DFT results

| Compound | Space group | Case | Theory | Remark | Result | experimental value |
|---|---|---|---|---|---|---|
| Hf3TiBi4 | Pmmn | sheet, 2 layers | r2SCAN+D3(BJ) | doubtful | density of electronic states g(E) within roughly 0.2 eV on either side of the Fermi level 0.549 states/eV per atom | - |
| InGaO₃ II | - | substitutional chromium on the indium site (Cr_In), 1 in 6 | HSE | doubtful | computed largest eigenvalue gap in the neighborhood of the Fermi level 2.994 eV | undoped InGaO3 (β-Ga2O3 type, C2/m): band gap 3.3 eV (approximate) |
| CoFe | - | (110) surface slab, about 8 Å thick, with Mn for the outermost Fe | GGA-PBEsol | - | spin polarisation near the Fermi level -11.81 %; largest on-site spin moment 3.235 Bohr magnetons | - |
| NiVO₄(110) surface | C2/c, No. 15 | 13.6 Å film | PET-OMat-S (machine-learned potential) | - | specific surface energy 0.4 J/m2 | - |
| RhNi₂Zn₃(101) surface | P4/mmm, No. 123 | 8.3 Å film | MACE-MPA-0 (machine-learned potential) | - | specific surface energy 1.8 J/m2 | - |
| Ba2Sr6Ca | C2/m | - | r²SCAN | - | density of electronic states g(E) within roughly 0.2 eV on either side of the Fermi level 1.290 states/eV per atom | - |
| Ba4N2F | R-3m | As substituting for N, 1 in 8 | SevenNet-0 (machine-learned potential) | - | substitution energy -0.3 eV | - |
| Hf₂MoN₃ | P-6m2, No. 187 | neutral interstitial nitrogen (Nᵢ), 48-atom cell | GGA-PBEsol | - | density of electronic states g(E) within roughly 0.4 eV on either side of the Fermi level 0.383 states/eV per atom | - |
| InSiS₃ | C2/m, No. 12 | ultrathin sheet, 1 layer | HSE06+D3 | doubtful: this method may have relaxed the cell to another structure than the given one | cleavage energy 0.2 J/m2 | - |
| PtPdTe2Se2 | Pc | I substituting for Te (next to 1 Pd, 2 Pt and 1 Se), 1 in 8 | rev-vdW-DF2 | doubtful: it includes the strain energy of another functional's geometry | substitution energy 0.3 eV | - |
| Sc₂PdSi₂ | P4/mbm, No. 127 | - | PET-OMAD-S (machine-learned potential) | - | frequency of the lowest Γ-point optical mode (negative values denote imaginary frequencies) 85.98 cm-1 | - |
| NbPd9Al2 | P4/mmm | neutral Pd vacancy (site 2 of 4), 48-atom cell, from the pure elements | HSE | doubtful: it includes the strain energy of another functional's geometry | E_form 1.8 eV | - |
| Nb6CoRh | Pm-3 | - | HSE | - | heat of formation -0.1 eV atom⁻¹ | - |
| HfTaB4 | P6/mmm | (11-20) surface, 9.3 Å film | rMS-RPBEl | doubtful: it includes the strain energy of another functional's geometry | specific surface energy 2.7 J/m2 | - |
| cubic K₂GeF₆(110) surface | - | 8.7 Å film | GGA-PBEsol | - | ionization potential (IP) 8.6 eV | - |
| La₂Sn₂O₇ pyrochlore | - | substitutional neodymium on the lanthanum site (Nd_La), 1 in 8 | GGA-PBEsol | - | lattice parameter along the a axis 10.68 angstrom; mean distance between the dopant and its 8 nearest neighbours 2.500 angstrom; relative variation of the volume per atom -0.513 % | - |
| VHfTaO₆ | P4₂nm, No. 102 | - | GGA-PBEsol | - | frequency of the lowest Γ-point optical mode (negative values denote imaginary frequencies) 57.60 cm-1 | - |
| ordered CdS₀.₆Te₀.₄ | Cm, No. 8 | - | HSE | - | computed largest eigenvalue gap in the neighborhood of the Fermi level 1.307 eV; computed highest occupied to lowest unoccupied eigenvalue gap 1.307 eV | CdS0.6Te0.4 (alloy): optical gap 1.54 eV (film, direct allowed transition, Tauc plot) |
| LaPtAs | - | (110) surface slab, about 7 Å thick (on the ordered crystal's own axes), with Gd for the outermost La | GGA-PBEsol | - | mean distance to the closest neighbouring atom 2.622 angstrom; thickness d from the bottommost to the topmost atom 6.214 angstrom; d_NN between a substituted site and the rest of the film 2.873 angstrom | - |
| GeS₂ | I-42d, No. 122 | substitutional titanium on the germanium site (Ti_Ge), 1 in 10 | r2SCAN+D3(BJ)-ATM | - | computed largest eigenvalue gap in the neighborhood of the Fermi level 1.926 eV; computed highest occupied to lowest unoccupied eigenvalue gap 1.926 eV | undoped GeS2 (amorphous): optical gap 3.07 eV |
| Cu₂ZnSnSe₃Te | Cm, No. 8 | - | r²SCAN | - | lattice parameter along the a axis 8.234 angstrom; length of lattice vector b 8.172 angstrom; cell length c 7.113 angstrom; density ρ 5.738 g cm⁻³; mean distance to the closest neighbouring atom 2.462 angstrom; average distance between Zn and its 4 nearest neighbours 2.523 angstrom | - |
| ordered InP₀.₂As₀.₆Sb₀.₂(100) surface | Imm2, No. 44 | 8.7 Å film | HSE | - | ionization potential (IP) 5.1 eV | - |
| ZrTi3B2 | Cm | - | GGA-PBEsol | - | heat of formation -0.5 eV atom⁻¹ | - |
| Ca₃Al₂O₆ | I4/mmm, No. 139 | - | WC | - | computed band-gap energy 2.5 eV | - |
| ordered Ba₂CdAs₀.₅P₁.₅ | Cm, No. 8 | - | r²SCAN | - | CBM effective mass 0.54 m₀ | - |
| ordered Sn₀.₂₅Si₀.₇₅ | P1, No. 1 | - | r2SCAN+rVV10 | doubtful: it includes the strain energy of another functional's geometry | heat of formation 0.3 eV atom⁻¹ | - |
| SrGeF | R-3m | - | PET-MAD-S 1.6 (machine-learned potential) | - | C44 39.72 GPa; Poisson's ratio from the Hill-averaged bulk and shear moduli 0.247; longitudinal sound velocity v_l (polycrystalline) 4.773 km s⁻¹; v_t (polycrystal) 2.765 km s⁻¹; Debye temperature from elastic constants 332.4 K | - |
| TaMo₂ | P4/mmm, No. 123 | - | GGA-PBEsol | - | C33 445.9 GPa; C44 90.56 GPa; Poisson's ratio from the Hill-averaged bulk and shear moduli 0.317; longitudinal sound velocity v_l (polycrystalline) 5.583 km s⁻¹; v_t (polycrystal) 2.891 km s⁻¹; Debye temperature from elastic constants 382.5 K | - |
| PbClI(100) surface | P4/nmm, No. 129 | 7.1 Å film | r2SCAN+rVV10 | - | ionization potential (IP) 6.6 eV | - |
| Sc4PAsBi2 | Imma | - | PET-OMat-S (machine-learned potential) | - | heat of formation -1.0 eV atom⁻¹ | - |
| ordered K₀.₅Na₀.₅HgBr₃ | R-3, No. 148 | - | r²SCAN | - | computed minimum direct energy gap 2.583 eV | - |
| Ta3W3S6SbTe5 | Cm | far pair | rVV10 | doubtful: the cells may differ in a second way, such as a distortion that only some of them made, so their differences needn't come from the stated change | pair association energy (negative favors association) -0.035 eV | - |